First-principles data

- diamond cubic Si, complex formed by substitutional Bi and substitutional Bi (Bi(Si)–Bi(Si)), spin-polarized, total moment 1 μB at charge state +1 and 0 μB at charge state 0: HISS + one-dimensional multiphonon theory with HSE06 coupling (remark: one charge is never the lowest (negative U); it has rearranged away from the named sites; the pair isn't bound at some charges; one vibration describes it poorly; from an extrapolated curve; near or past the s-wave limit, so it only shows fast capture; such values missed their lab check badly, and real capture can be far faster) direct multiphonon capture cross-section at 300 K (electron capture at charge +1) 3.8e-12 cm²
- fluorinated (101) surface of anatase TiO₂ carrying 5.2 terminal (singly bonded) and 5.2 bridging F per nm², O atom (in Cl2MoO2; bonded to Mo, and to 2 Ti of the surface) of reacted MoO2Cl2 (turned into Cl2FMoO2 (with F from the slab, on F and Ti)), θ = 0.86 nm⁻²: HSE06 ΔSCF on r²SCAN+rVV10 geometries (remark: its lab check passed, but had no case like this; other products may be lower) core-level O 1s binding energy (from the vacuum level of the adsorbate-free surface, calibrated to one measured line) 537.65 eV, core-level O 1s binding-energy shift (relative to the substrate's own line) 0.11 eV
- non-crystalline In-Ga oxide of metal composition In:Ga = 1:2, O atom (of a hydroxyl; neighbours In at 2.14 Å (which has 5 O), In at 2.30 Å (5 O), Ga at 2.34 Å (6 O); H at 0.998 Å; 1.0 Å from the defect) at interstitial H (charge -1; as a hydroxyl; nearest metals In at 2.5 Å, In at 2.5 Å, In at 2.5 Å, Ga at 2.9 Å and Ga at 3.1 Å): r²SCAN (remark: not checked against measurements; a learned potential made the glass; metals trap two of the electrons, and in HSE06 such forms are almost never as stable as charge +1; includes a lasting rearrangement of the glass; without the cell's charged background, about 0.2 eV higher per unit of positive charge; with the core hole its sign may differ) initial-state O 1s binding-energy shift (relative to its element's mean in the defect-free film) 0.47 eV, initial-state O 1s binding-energy shift (relative to the same atom without the defect) 0.75 eV
- Ir(111), with a quarter layer of O in fcc hollows (2×2), band of the C-C stretch of CH bonded to two C and Pt (mixed with the bend of CH bonded to two C and Pt; the higher in wavenumber of 2 such; one mode per cell) at the reacting site after the step Pt(MeCp)Me3 → C9H15Pt* + H* (Pt(MeCp)Me3 dissociates at a C-H bond of the ring's methyl), cell area 1.0 nm²: r²SCAN+rVV10 (remark: not checked against measurements; the product may have lower forms) infrared intensity (per cell, field normal to the surface) 2.5 km/mol
- β-Si₃N₄ (P6₃/m), Sc atom occupying a Si lattice site (Sc(Si)), charge 0, spin 1/2, about Cs symmetry, nucleus: N with 2 Si at 1.74 Å and 1 Sc at 2.06 Å, with the most spin: HSE net p spin on the atom (in its PAW sphere) 0.455 electrons
- monoclinic Ga₂O₃, complex formed by a N atom occupying an O lattice site and a vacancy on the Ga sublattice (N(O)–V(Ga)), CN(Ga site) = 4 O at 1.84 Å on average, CN(O site) = 3 Ga at 1.87 Å on average, total moment 1 μ_B in the +1 charge state and 2 μ_B in the 0 charge state, using the metastable structure of the +1 charge state: HSE (remark: it has rearranged away from the named sites; the same atoms are lower as another defect; one charge is never the lowest (negative U); one vibration describes it poorly; from an extrapolated curve; such values missed their lab check) Huang Rhys factor (charge 0, from the geometry of charge +1) 82
- rutile GeO2 (P42/mnm), Al on Ge's site next to Ga on Ge's site, in its lowest form at each charge: HSE (remark: the supercell may bias an open shell's anisotropy; not checked against measurements) lowest principal value of the elastic dipole (positive if it expands the crystal) (charge -1, Fermi level at the valence band top) 1.5 eV, middle principal value of the elastic dipole (positive if it expands the crystal) (charge -1, Fermi level at the valence band top) 6.4 eV, highest principal value of the elastic dipole (positive if it expands the crystal) (charge -1, Fermi level at the valence band top) 8.0 eV
- monoclinic HfO₂, complex formed by a vacancy on the O sublattice and interstitial H (V(O)–Hᵢ), O site with 4 Hf ligands, mean bond length 2.20 Å, net spin moment 0 μB when the charge is -1 and 1 μB when it is -2: r²SCAN + one-dimensional multiphonon theory with HSE06 coupling (remark: from an extrapolated curve; such values missed their lab check badly, and real capture can be far faster) direct multiphonon capture cross-section at 300 K (electron capture at charge -1) 9.2e-19 cm²